We ran PBEsol, with HSE06's band energies on TlErSe₂ (space group R3̄m) and found that its product of the electron mobility and the 3/2 power of the relative DOS effective mass is 78 cm2/V·s and its c-axis electron mobility is 22 cm2/V·s. When Sr₄SnO₆ (space group R3̄c) is calculated with PBEsol, with HSE06's band energies, the product of the electron mobility and the 3/2 power of the relative DOS effective mass is 18 cm2/V·s and the c-axis electron mobility is 91 cm2/V·s. When delafossite LaCuO2 (space group R-3m) is calculated with PBEsol, with HSE06's band energies, the product of the electron mobility and the 3/2 power of the relative DOS effective mass is 61 cm2/V·s and the mobility of electrons along the unique axis c of a uniaxial crystal is 21 cm2/V·s. When 1T-tin diselenide is calculated with PBEsol, with HSE06's band energies, the product of the electron mobility and the 3/2 power of the relative DOS effective mass is 130 cm2/V·s and the mobility of electrons along the unique axis c of a uniaxial crystal is 72 cm2/V·s.